Q: What does DFT (PBEsol) give for Cd on the Ag site (CdAg) in Ca3Ag2Al7 in R-3m, no. 166 (1 out of 8)?
A: The substitutional energy is 0.43 eV.

Task: estimate the MS0 result for Ta2VFe in Fm-3m, no. 225.
Answer: density of states N(E) averaged over approximately E_F ± 0.2 eV 1.024 states/eV per atom and average band velocity magnitude at E_F 2.894 10⁵ m/s

Q: What does DFT-LDA give for Sb on the Se site (SbSe) in NbSeI3 in C2/c, no. 15 (1 out of 8)?
A: The total spin magnetic moment of the cell is 1 μB and the maximum local spin moment is 0.227 μB.

Q: What does TASK give for a neutral C self-interstitial (C_i) in Hf3TaAl2C2 in P3m1, no. 156 (calculated in a cell of 32 atoms)?
A: The density of states N(E) averaged over approximately E_F ± 0.4 eV is 0.287 states/eV per atom.

Q: What does rSCAN give for the (001) surface of AlP in P42/mnm (15.6 Å film)?
A: The calculated direct band gap is 2.204 eV.
Measurements on bulk AlP (zincblende, F-43m) find a smallest direct gap of 3.63 eV (4 K, optical).

Q: What does HSE06 hybrid DFT give for Cd on the vanadium site (Cd_V) in MgV2O5 in Cmcm, no. 63 (25% Cd-doped) (remark: doubtful)?
A: The calculated largest eigenvalue gap in the neighborhood of the Fermi level is 0.764 eV.

Q: What does r2SCAN meta-GGA give for a neutral Pd-on-Y antisite defect (PdY) in YPdSn in P31m, no. 157 (calculated in a cell of 27 atoms)?
A: The average outward relaxation of the first-neighbor shell around the defect is -0.064 angstrom and the maximum host-atom displacement is 0.257 angstrom.

Q: What does BEEF-vdW give for the (010) surface of PbCdOCl2 in P21/c (6.0 Å film)?
A: The electron affinity χ is 3.79 eV.